First-principles data

We ran HSE06 on r2SCAN geometries on an O atom (bonded to 2 Ga and 1 Zn; 2.46 Å from the defect) at an O vacancy holding one H (charge -1; as H on metal; the missing O was bonded to 1 Ga and 3 Zn; nearest metals Zn at 1.5 Å, Zn at 1.6 Å, Zn at 1.8 Å, Zn at 2.0 Å and Zn at 3.3 Å) in non-crystalline Ga-Zn oxide of metal composition Ga:Zn = 1:2 (remark: such values missed their lab check; a learned potential made the glass; metals trap two of the electrons, and in HSE06 such forms are almost never as stable as charge +1) and found that its ¹⁷O NMR quadrupolar coupling parameter C_Q is -4.74 MHz. We ran LAK on r2SCAN geometries on an O atom (neighbours Ga at 1.89 Å (which has 4 O), In at 2.15 Å (6 O), In at 2.30 Å (5 O), In at 2.37 Å (4 O); 2.45 Å from the defect) at interstitial H (charge -1; as H on metal; nearest metals In at 1.9 Å, In at 1.9 Å, Zn at 2.9 Å, Ga at 3.1 Å and Zn at 3.7 Å) in a-InGaZnO$_{4}$ (cooling rate 270 K/ps) (remark: such values missed their lab check; a learned potential made the glass; usually not the lowest form at this charge) and found that its ¹⁷O NMR quadrupolar coupling parameter C_Q is -1.56 MHz and its asymmetry parameter η of the electric field gradient tensor is 0.85. When an O atom (bonded to 4 In; 2.93 Å from the defect) at interstitial H (charge -1; as H on metal; nearest metals In at 2.0 Å, In at 2.0 Å, In at 2.6 Å, In at 2.8 Å and In at 3.4 Å) in glassy In$_{2}$O$_{3}$ is calculated with r²SCAN (remark: such values missed their lab check; a learned potential made the glass; usually not the lowest form at this charge), the ¹⁷O NMR quadrupolar coupling parameter C_Q is -2.39 MHz and the asymmetry parameter η of the electric field gradient tensor is 0.34. We ran r²SCAN on an O atom (bonded to 2 In and 2 Zn at 2.04 to 2.10 Å) in non-crystalline In-Zn oxide of metal composition In:Zn = 1:1 (sample 4, generated by quenching, no defect introduced) (remark: such values missed their lab check; a learned potential made the glass; the sign means little, as η is near 1) and found that its ¹⁷O NMR quadrupolar coupling parameter C_Q is 2.99 MHz and its asymmetry parameter η of the electric field gradient tensor is 0.92. We ran r2SCAN with semicore states on an O atom (bonded to 2 In and 1 Ga at 1.84 to 2.13 Å) in non-crystalline In-Ga oxide of metal composition In:Ga = 3:1 (sample 1, generated by quenching, no defect introduced) (remark: such values missed their lab check; a learned potential made the glass) and found that its ¹⁷O NMR quadrupolar coupling parameter C_Q is 3.92 MHz. We ran HSE06 on r2SCAN geometries on an O atom (bonded to 1 In, 1 Ga and 1 Zn; 2.84 Å from the defect) at an O vacancy holding one H (charge -1; as H on metal; the missing O was bonded to 1 Ga and 2 Zn; nearest metals Ga at 1.5 Å, Zn at 1.7 Å, Zn at 1.8 Å, Zn at 2.7 Å and Ga at 3.3 Å) in amorphous In-Ga-Zn oxide (In:Ga:Zn = 1:3:6) (remark: such values missed their lab check; a learned potential made the glass; metals trap two of the electrons, and in HSE06 such forms are almost never as stable as charge +1) and found that its ¹⁷O NMR quadrupolar coupling parameter C_Q is 4.80 MHz. We ran r²SCAN on an O atom (bonded to 1 In, 1 Ga and 1 Zn; 3.32 Å from the defect) at interstitial H (charge +1; as a hydroxyl; nearest metals Zn at 2.5 Å, Zn at 2.6 Å, In at 2.8 Å, Zn at 2.9 Å and Zn at 3.0 Å) in amorphous In-Ga-Zn oxide (In:Ga:Zn = 2:1:2) (remark: such values missed their lab check; a learned potential made the glass) and found that its ¹⁷O NMR quadrupolar coupling parameter C_Q is 4.65 MHz and its asymmetry parameter η of the electric field gradient tensor is 0.31. When an O atom (bonded to 3 In and 1 Ga at 1.83 to 2.33 Å) in non-crystalline In–Ga–Zn oxide with [In]:[Ga]:[Zn] = 2:1:1 (sample 4, generated by quenching, no defect introduced) is calculated with LAK on r2SCAN geometries (remark: such values missed their lab check; a learned potential made the glass), the ¹⁷O NMR quadrupolar coupling parameter C_Q is -2.36 MHz. We ran r²SCAN on an O atom (bonded to 1 In, 2 Ga and 1 Zn at 1.88 to 2.28 Å) in non-crystalline In–Ga–Zn oxide with [In]:[Ga]:[Zn] = 2:2:1 (sample 3, generated by quenching, no defect introduced) (remark: such values missed their lab check; a learned potential made the glass) and found that its ¹⁷O NMR quadrupolar coupling parameter C_Q is 3.03 MHz and its asymmetry parameter η of the electric field gradient tensor is 0.75. When an O atom (bonded to 1 Ga and 3 Zn; 2.81 Å from the defect) at an O vacancy holding one H (charge -1; as H on metal; the missing O was bonded to 4 Zn; nearest metals Zn at 1.1 Å, Zn at 1.6 Å, Zn at 2.2 Å, Zn at 3.2 Å and Zn at 3.3 Å) in non-crystalline In–Ga–Zn oxide with [In]:[Ga]:[Zn] = 1:1:4 is calculated with LAK on r2SCAN geometries (remark: such values missed their lab check; a learned potential made the glass; metals trap two of the electrons, and in HSE06 such forms are almost never as stable as charge +1; includes a lasting rearrangement of the glass), the ¹⁷O NMR quadrupolar coupling parameter C_Q is -1.82 MHz. When an O atom (bonded to 2 Ga and 1 Zn; 3.94 Å from the defect) at an O vacancy (charge 0; the missing O was bonded to 2 Ga and 1 Zn; nearest metals Ga at 1.5 Å, Ga at 1.7 Å, Zn at 2.2 Å, Ga at 3.2 Å and Ga at 3.3 Å) in non-crystalline Ga-Zn oxide of metal composition Ga:Zn = 2:1 is calculated with r²SCAN (remark: such values missed their lab check; a learned potential made the glass), the ¹⁷O NMR quadrupolar coupling parameter C_Q is 4.98 MHz and the asymmetry parameter η of the electric field gradient tensor is 0.73. We ran r²SCAN on an O atom (bonded to 3 Ga; 3.72 Å from the defect) at an O vacancy (charge +2; the missing O was bonded to 3 Ga; nearest metals Ga at 2.4 Å, Ga at 2.4 Å, Ga at 3.0 Å, Ga at 3.2 Å and Ga at 3.5 Å) in glassy Ga$_{2}$O$_{3}$ (remark: such values missed their lab check; a learned potential made the glass; includes a lasting rearrangement of the glass) and found that its ¹⁷O NMR quadrupolar coupling parameter C_Q is 5.34 MHz and its asymmetry parameter η of the electric field gradient tensor is 0.75. When an O atom (bonded to 3 In and 1 Ga; 3.88 Å from the defect) at an O vacancy holding two H (charge +2; as one H on metal and a hydroxyl; the missing O was bonded to 4 In; nearest metals In at 2.1 Å, In at 2.2 Å, In at 2.3 Å, In at 2.6 Å and In at 3.6 Å) in non-crystalline In-Ga oxide of metal composition In:Ga = 2:1 is calculated with r²SCAN (remark: such values missed their lab check; a learned potential made the glass), the ¹⁷O NMR quadrupolar coupling parameter C_Q is 1.52 MHz and the asymmetry parameter η of the electric field gradient tensor is 0.48. When an O atom (bonded to 2 In and 2 Zn; 3.48 Å from the defect) at an O vacancy (charge +2; the missing O was bonded to 1 In, 1 Ga and 2 Zn; nearest metals In at 2.2 Å, Zn at 2.6 Å, Zn at 2.8 Å, Ga at 2.9 Å and Zn at 3.0 Å) in amorphous In-Ga-Zn oxide (In:Ga:Zn = 5:1:6) is calculated with r²SCAN (remark: such values missed their lab check; a learned potential made the glass; the structure isn't a minimum in HSE06), the ¹⁷O NMR quadrupolar coupling parameter C_Q is 1.42 MHz and the asymmetry parameter η of the electric field gradient tensor is 0.73. When an O atom (bonded to 1 In and 3 Zn at 2.00 to 2.20 Å) in non-crystalline In-Zn oxide of metal composition In:Zn = 1:3 (sample 2, generated by quenching, no defect introduced) is calculated with HSE06 on r2SCAN geometries (remark: such values missed their lab check; a learned potential made the glass), the ¹⁷O NMR quadrupolar coupling parameter C_Q is 4.59 MHz. When an O atom (bonded to 2 Ga and 1 Zn; 3.01 Å from the defect) at an O vacancy holding two H (charge +2; as one H on metal and a hydroxyl; the missing O was bonded to 2 In, 1 Ga and 1 Zn; nearest metals Ga at 1.7 Å, In at 2.2 Å, Zn at 2.6 Å, In at 2.7 Å and Ga at 3.7 Å) in amorphous In-Ga-Zn oxide (In:Ga:Zn = 1:3:2) is calculated with LAK on r2SCAN geometries (remark: such values missed their lab check; a learned potential made the glass; the sign means little, as η is near 1), the ¹⁷O NMR quadrupolar coupling parameter C_Q is -4.55 MHz. When an O atom (bonded to 1 In and 2 Ga; 3.97 Å from the defect) at interstitial H (charge -1; as a hydroxyl; nearest metals In at 2.7 Å, In at 2.7 Å, Ga at 2.9 Å, In at 3.0 Å and In at 3.0 Å) in amorphous In-Ga oxide (In:Ga = 1:1) is calculated with r²SCAN (remark: such values missed their lab check; a learned potential made the glass; metals trap two of the electrons, and in HSE06 such forms are almost never as stable as charge +1), the ¹⁷O NMR quadrupolar coupling parameter C_Q is 6.26 MHz and the asymmetry parameter η of the electric field gradient tensor is 0.34. When an O atom (bonded to 2 In and 2 Ga; to 2 In and 1 Ga without the defect; 3.16 Å from the defect) at an O vacancy holding two H (charge +2; as one H on metal and a hydroxyl; the missing O was bonded to 3 Ga; nearest metals Ga at 1.8 Å, Ga at 2.4 Å, Ga at 2.8 Å, Ga at 2.9 Å and Ga at 3.1 Å) in non-crystalline In–Ga–Zn oxide with [In]:[Ga]:[Zn] = 1:4:1 is calculated with LAK on r2SCAN geometries (remark: such values missed their lab check; a learned potential made the glass), the ¹⁷O NMR quadrupolar coupling parameter C_Q is 4.05 MHz. We ran LAK on r2SCAN geometries on an O atom (bonded to 1 Ga and 2 Zn; 3.91 Å from the defect) at an O vacancy (charge +2; the missing O was bonded to 1 Ga and 2 Zn; nearest metals Zn at 2.0 Å, Ga at 2.0 Å, Zn at 2.5 Å, Zn at 3.2 Å and Ga at 3.2 Å) in non-crystalline Ga-Zn oxide of metal composition Ga:Zn = 1:5 (remark: such values missed their lab check; a learned potential made the glass) and found that its ¹⁷O NMR quadrupolar coupling parameter C_Q is 3.63 MHz. When an O atom (bonded to 1 In, 1 Ga and 2 Zn; 3.99 Å from the defect) at an O vacancy holding one H (charge +1; as H on metal; the missing O was bonded to 1 Ga and 2 Zn; nearest metals Zn at 1.7 Å, Zn at 1.8 Å, Ga at 2.6 Å, Zn at 3.1 Å and Ga at 3.2 Å) in non-crystalline In–Ga–Zn oxide with [In]:[Ga]:[Zn] = 1:1:2 is calculated with LAK on r2SCAN geometries (remark: such values missed their lab check; a learned potential made the glass), the ¹⁷O NMR quadrupolar coupling parameter C_Q is 2.52 MHz. We ran HSE06 on r2SCAN geometries on an O atom (bonded to 1 In and 2 Ga; 1.69 Å from the defect) at interstitial H (charge +1; as a hydroxyl; nearest metals Ga at 2.4 Å, Ga at 2.5 Å, In at 2.5 Å, Ga at 2.8 Å and Ga at 2.9 Å) in non-crystalline In-Ga oxide of metal composition In:Ga = 1:5 (remark: such values missed their lab check; a learned potential made the glass; the sign means little, as η is near 1) and found that its ¹⁷O NMR quadrupolar coupling parameter C_Q is 3.91 MHz. When an O atom (bonded to 1 In and 3 Zn; 3.33 Å from the defect) at interstitial H (charge +1; as a hydroxyl; nearest metals Zn at 2.2 Å, Ga at 2.5 Å, Ga at 2.8 Å, Zn at 2.8 Å and In at 3.0 Å) in non-crystalline In–Ga–Zn oxide with [In]:[Ga]:[Zn] = 3:1:2 is calculated with HSE06 on r2SCAN geometries (remark: such values missed their lab check; a learned potential made the glass), the ¹⁷O NMR quadrupolar coupling parameter C_Q is -2.25 MHz. We ran HSE06 on r2SCAN geometries on an O atom (bonded to 2 In, 1 Ga and 1 Zn; 3.24 Å from the defect) at an O vacancy (charge 0; the missing O was bonded to 2 In and 1 Ga; nearest metals In at 2.2 Å, In at 2.3 Å, Ga at 2.9 Å, In at 3.0 Å and Zn at 3.4 Å) in amorphous In-Ga-Zn oxide (In:Ga:Zn = 2:3:1) (remark: such values missed their lab check; a learned potential made the glass; it may ionize in a larger cell) and found that its ¹⁷O NMR quadrupolar coupling parameter C_Q is -3.25 MHz.